DFT results

formula, case, method, shortest Nb-N distance (center to ligand) [Å], longest Nb-N distance (center to ligand) [Å], smallest N-Nb-N angle [degrees], largest N-Nb-N angle [degrees]
gaseous Nb(NH2)5, name: pentaamidoniobium, ωB97X-D3(BJ), 1.972, 2.021, 83, 160
gaseous Nb(NtBu)(NEt2)3⁻, "doublet, anion of: (tert-butylimido)tris(diethylamido)niobium (TBTDEN)", ωB97X-D3(BJ), 1.808, 2.092, 96, 119